Calculated properties

Calculations on an In atom (bonded to 4 O; to 5 O without the defect; 3.85 Å from the defect) at an O vacancy (charge +2; the missing O was bonded to 1 In, 1 Ga and 2 Zn; nearest metals Zn at 2.2 Å, In at 2.5 Å, Ga at 2.7 Å, Zn at 3.0 Å and In at 3.5 Å) in amorphous InGaZnO4 quenched at 3 K/ps with r2SCAN meta-GGA (remark: not checked against measurements; a learned potential made the glass; includes a lasting rearrangement of the glass; without the cell's charged background, about 0.2 eV higher per unit of positive charge; with the core hole its sign may differ) yield an initial-state contribution to the In 1s binding energy shift from the average over In atoms in the defect-free film of -0.01 eV and a ΔE_B(In 1s, initial state) with respect to the same site in the defect-free cell of 0.13 eV.